The (001) surface of Ba7B4S13 (C2/c) (ending in half a plane of S over S) was studied in r²SCAN+rVV10, where its outward displacement of the outermost S atoms relative to the slab centre equals -0.11 Å.

Within r²SCAN+rVV10 with HSE06 band edges, Mg on Sc's site in ScPSe3S (P-1) (remark: further charges may be stable) is found to have a (0/-) level relative to the valence band maximum of 0.73 eV and a (0/-) level's depth below the conduction band minimum of 1.27 eV.

Ga4AsP3 (P-43m) was studied in r²SCAN with HSE06 band edges, where its Fermi-level limit for hole doping measured upward from the top of the valence band equals -0.71 eV and its n-type doping limit below the CBM equals -0.24 eV.

Within r²SCAN+rVV10 with HSE06 band edges, V vacancy in V2O5 (C2/m) (in equilibrium with the phases into which the crystal would decompose) (remark: further charges may be stable) is found to have a defect formation energy at the valence band maximum (q = -5) of 18.45 eV.

Mn on Ta's site in Bi3TaO7 (P-1) (site 1b at 0 0 0.5) was studied in r²SCAN with HSE06 band edges (remark: further charges may be stable), where its (+/-) level relative to the valence band maximum equals 0.40 eV, its (+/-) level's depth below the conduction band minimum equals 3.32 eV, its (-/2-) level relative to the valence band maximum equals 1.95 eV, its (-/2-) level's depth below the conduction band minimum equals 1.78 eV, its (2-/3-) level relative to the valence band maximum equals 2.68 eV and its (2-/3-) level's depth below the conduction band minimum equals 1.04 eV.

MgGeSe3 (P2_1/m) was studied in r²SCAN+rVV10, where its E_exf per unit area equals 13.2 meV/Å², its exfoliation energy equals 32 meV per atom, its exfoliation energy from a more stable stacking equals 15.9 meV/Å², its ionization potential of the 2D sheet equals 5.84 eV and its depth of the monolayer conduction band minimum below the vacuum level equals 4.69 eV.

Within DFT-HSE06, a random alloy of AgAlTeS (I-42d) is found to have a computed Eg (with SOC) of 1.92 eV.

Within DFT-r2SCAN, a neutral vacant Sc site in scandium oxysulfide (P6_3/mmc) (under scandium-rich conditions) is found to have a formation energy of 10.2 eV.

a PSe(001) slab (P2_1/c) (outermost layer P, subsurface Se, from the bulk band edges) was studied in DFT-HSE06, where its ionization energy equals 6.1 eV.

a Cu7Ag(010) slab (Cmmm) (outermost layer CuAg, subsurface 2 Cu) was studied in DFT-r2SCAN, where its work function equals 4.3 eV.

Within DFT-r2SCAN, a barium pyrovanadate(001) slab (P-1) (outermost layer O, subsurface BaO3, from the bulk band edges) is found to have an ionization energy of 6.5 eV.

Within r²SCAN+rVV10 with HSE06 band edges, Sn on Be's site in BeCdSn2As4 (I-4) (in the growth that favours it most) (remark: further charges may be stable) is found to have an energy of defect formation with the Fermi level at the gap centre of 0.63 eV.